Simulation summary

We ran r2SCAN + Kubo-Greenwood on PBEsol geometries on randomly distributed substitutional Zr on Al sites in copper dialuminide in I4/mcm (c = 6.2/100 per lattice site, or 9% relative to Al sites only, static ions, directional average) (remark: many defects may have changed form on relaxing; not fully relaxed) and found that its residual resistivity ρ$_0$ is 70.5 μΩ cm and its ρ$_{res}$/c (c = defect concentration) is 11 μΩ cm per % of sites.

When randomly distributed substitutional Mo on Ta sites in tantalum(IV) carbide in Fm$\bar{3}$m (c = 12.0/100 per lattice site, or 24% relative to Ta sites only, static ions, directional average) is calculated with PBEsol + Kubo-Greenwood, the residual resistivity ρ$_0$ is 68.0 μΩ cm and the ρ$_{res}$/c (c = defect concentration) is 5.7 μΩ cm per % of sites.

When antisite disorder in ScAl in Pm-3m (long-range order parameter 0.75, where 1 is ordered and 0 random, begun with parallel moments, atoms at rest, averaged over directions, two spin channels in parallel) is calculated with PBEsol + Kubo-Greenwood (remark: not checked against measurements; spin mixing could raise it; relaxed without spin), the residual resistivity ρ$_0$ is 153 μΩ cm.

When randomly distributed substitutional Ir on Co sites in cobalt disilicide in Fm$\bar{3}$m (c = 2.9/100 per lattice site, or 9% relative to Co sites only, static ions, directional average) is calculated with LDA + Kubo-Greenwood on PBEsol geometries (remark: the extrapolation to zero broadening is over 20% unsure), the residual resistivity ρ$_0$ is 6.9 μΩ cm and the ρ$_{res}$/c (c = defect concentration) is 2.4 μΩ cm per % of sites.

When randomly distributed substitutional Re on Ni sites in nickel monoaluminide in Pm$\bar{3}$m (c = 2.8/100 per lattice site, or 6% relative to Ni sites only, static ions, directional average) is calculated with PBEsol + Kubo-Greenwood, the residual resistivity ρ$_0$ is 25.0 μΩ cm and the ρ$_{res}$/c (c = defect concentration) is 8.8 μΩ cm per % of sites.

We ran LDA + Kubo-Greenwood on PBEsol geometries on a random distribution of silicon vacancies in vanadium disilicide in P6$_2$22 (12.2 per 100 lattice sites, i.e. 18% of the Si sublattice, ferromagnetic initialization, static lattice, directionally averaged, two-current model) (remark: spin mixing could raise it; the host has few or slow carriers, so it may be off severalfold; the lattice partly rebuilt itself on relaxing; a cell changed shape, which a film might not allow) and found that its residual resistivity ρ$_0$ is 204 μΩ cm and its ρ$_{res}$/c (c = defect concentration) is 17 μΩ cm per % of sites.

We ran PBEsol + Kubo-Greenwood on randomly distributed substitutional Cu on Ta sites in elemental tantalum in Im$\bar{3}$m (6.0 defects per 100 lattice sites, static lattice, directionally averaged) and found that its residual resistivity ρ$_0$ is 26.9 μΩ cm and its ρ$_{res}$/c (c = defect concentration) is 4.5 μΩ cm per % of sites.

We ran LDA + Kubo-Greenwood on PBEsol geometries on randomly distributed substitutional Ar on Ru sites in ruthenium monoaluminide in Pm$\bar{3}$m (c = 2.8/100 per lattice site, or 6% relative to Ru sites only, static ions, directional average) and found that its residual resistivity ρ$_0$ is 43.8 μΩ cm and its ρ$_{res}$/c (c = defect concentration) is 15 μΩ cm per % of sites.

We ran PBEsol + Kubo-Greenwood on amorphous W72N18O10 (melt-quenched, atoms at rest) (remark: the same calculation in r2SCAN missed its lab check on glasses; a learned potential made the glass) and found that its residual resistivity ρ$_0$ is 172 μΩ cm.

We ran LDA + Kubo-Greenwood on PBEsol geometries on randomly distributed substitutional Ti on Al sites in aluminium in Fm$\bar{3}$m (12.0 defects per 100 lattice sites, static lattice, directionally averaged) and found that its residual resistivity ρ$_0$ is 67.6 μΩ cm and its ρ$_{res}$/c (c = defect concentration) is 5.6 μΩ cm per % of sites.

When randomly distributed substitutional Ti on Sc sites in scandium trialuminide in Pm$\bar{3}$m (c = 5.8/100 per lattice site, or 23% relative to Sc sites only, static ions, directional average) is calculated with LDA + Kubo-Greenwood on PBEsol geometries (remark: the extrapolation to zero broadening is over 20% unsure), the residual resistivity ρ$_0$ is 9.4 μΩ cm and the ρ$_{res}$/c (c = defect concentration) is 1.6 μΩ cm per % of sites.

We ran LDA + Kubo-Greenwood on PBEsol geometries on amorphous Rh65Ti35 (melt-quenched, atoms at rest) (remark: the same calculation in r2SCAN missed its lab check on glasses; one sample is partly crystalline; a learned potential made the glass) and found that its residual resistivity ρ$_0$ is 163 μΩ cm.

We ran r2SCAN + Kubo-Greenwood on PBEsol geometries on randomly distributed substitutional S on Rh sites in metallic rhodium in Fm$\bar{3}$m (5.8 defects per 100 lattice sites, static lattice, directionally averaged) (remark: many defects may have changed form on relaxing) and found that its residual resistivity ρ$_0$ is 25.1 μΩ cm and its ρ$_{res}$/c (c = defect concentration) is 4.4 μΩ cm per % of sites.

We ran PBEsol + Kubo-Greenwood on oxygen atoms inserted at random interstitial positions in rhodium monosilicide in Pnma (12.0 defects per 100 lattice sites, static lattice, directionally averaged) (remark: not checked against measurements; the true value may be far higher, owing to localization; the host has few or slow carriers, so it may be off severalfold; a cell changed shape, which a film might not allow) and found that its residual resistivity ρ$_0$ is 303 μΩ cm and its ρ$_{res}$/c (c = defect concentration) is 25 μΩ cm per % of sites.

We ran PBEsol + Kubo-Greenwood on randomly distributed substitutional Ir on Ru sites in elemental ruthenium in P6$_3$/mmc (6.2 defects per 100 lattice sites, static lattice, directionally averaged) (remark: the extrapolation to zero broadening is over 20% unsure; may be somewhat high, as the method gives the perfect crystal a resistivity too; spin-orbit coupling, which is left out, would probably raise it) and found that its residual resistivity ρ$_0$ is 0.85 μΩ cm and its ρ$_{res}$/c (c = defect concentration) is 0.14 μΩ cm per % of sites.

We ran r2SCAN + Kubo-Greenwood on PBEsol geometries on randomly distributed substitutional Ni on Cu sites in copper in Fm$\bar{3}$m (5.8 defects per 100 lattice sites, static lattice, directionally averaged) and found that its residual resistivity ρ$_0$ is 4.2 μΩ cm and its ρ$_{res}$/c (c = defect concentration) is 0.73 μΩ cm per % of sites.